{"compound": "LaTe₂I₂", "system": "two-dimensional crystal", "method": "LDA", "CBM depth below vacuum [eV]": 4.77}
{"compound": "ScFeCl6", "system": "sheet", "method": "rSCAN", "CBM depth below vacuum [eV]": 6.39}
{"compound": "GeSSe", "system": "two-dimensional crystal", "method": "HSE03", "remark": "doubtful: the step to a band edge, which was taken from another method's bands, may not hold here", "CBM depth below vacuum [eV]": 5.71}
{"compound": "As₄P₃Br₃", "system": "two-dimensional crystal", "method": "PBEsol", "remark": "doubtful", "CBM depth below vacuum [eV]": 4.59}
{"compound": "AsSbSTe₂", "system": "two-dimensional crystal", "method": "PBEsol", "CBM depth below vacuum [eV]": 4.34}
{"compound": "TlI (thallium(I) iodide)", "system": "two-dimensional crystal, both in-plane lattice constants changed by +1.5%", "method": "r²SCAN+rVV10", "CBM depth below vacuum [eV]": 2.34}
{"compound": "SnGeO₂", "system": "two-dimensional crystal", "method": "r2SCAN", "CBM depth below vacuum [eV]": 2.43}
{"compound": "Al₂TeSe", "system": "two-dimensional crystal", "method": "r²SCAN+D3(BJ)", "remark": "doubtful", "CBM depth below vacuum [eV]": 3.57}
{"compound": "WMoS₄", "system": "two-dimensional crystal", "method": "HSE06@PBE", "CBM depth below vacuum [eV]": 3.60}
{"compound": "W₂Se₃S", "system": "two-dimensional crystal", "method": "PBEsol", "remark": "doubtful", "CBM depth below vacuum [eV]": 3.55}
{"compound": "Sc₂Se₂Te", "system": "two-dimensional crystal", "method": "r2SCAN", "CBM depth below vacuum [eV]": 4.60}
{"compound": "HfPt₂SSe₅", "system": "two-dimensional crystal, uniaxial strain of +2% parallel to the shortest primitive vector", "method": "r2SCAN", "remark": "doubtful", "CBM depth below vacuum [eV]": 4.83}
{"compound": "SnS (tin monosulfide)", "system": "two-dimensional crystal, both in-plane lattice constants changed by -0.75%", "method": "BLYP", "CBM depth below vacuum [eV]": 2.87}
{"compound": "ZrSSe", "system": "sheet", "method": "HSE06", "remark": "doubtful", "CBM depth below vacuum [eV]": 4.97}
{"compound": "MoTe2", "system": "sheet, -1% biaxial strain in its plane", "method": "MS2", "CBM depth below vacuum [eV]": 3.71}
{"compound": "Sn₂S₃Se", "system": "two-dimensional crystal, uniaxial strain of +6% parallel to the shortest primitive vector", "method": "r2SCAN", "CBM depth below vacuum [eV]": 5.56}
{"compound": "Sb₂Te₃ (antimony(III) telluride)", "system": "two-dimensional crystal, uniaxial strain of -0.8% parallel to the shortest primitive vector", "method": "LDA", "CBM depth below vacuum [eV]": 4.31}
{"compound": "In₂Sb₂STe₅", "system": "two-dimensional crystal, at the lattice parameters of Bi₂Sb₂STe₅", "method": "HSE06@PBE", "remark": "doubtful", "CBM depth below vacuum [eV]": 4.82}
{"compound": "Ga2TeSe", "system": "sheet", "method": "r2SCAN", "remark": "doubtful", "CBM depth below vacuum [eV]": 3.67}
{"compound": "InSbSTe₂", "system": "two-dimensional crystal, at the lattice parameters of BiSbSTe₂", "method": "PBE", "remark": "doubtful", "CBM depth below vacuum [eV]": 4.56}
{"compound": "Bi2SeTe2", "system": "sheet", "method": "PBE", "remark": "doubtful", "CBM depth below vacuum [eV]": 4.90}
{"compound": "GeSe (germanium selenide)", "system": "two-dimensional crystal, uniaxial strain of +2.25% parallel to the shortest primitive vector", "method": "LDA", "CBM depth below vacuum [eV]": 3.70}
{"compound": "Ge₂SSe", "system": "two-dimensional crystal", "method": "SCAN", "CBM depth below vacuum [eV]": 3.23}
{"compound": "Ga₃TeSeS", "system": "two-dimensional crystal, both in-plane lattice constants changed by +3%", "method": "PBE0@PBE", "CBM depth below vacuum [eV]": 3.77}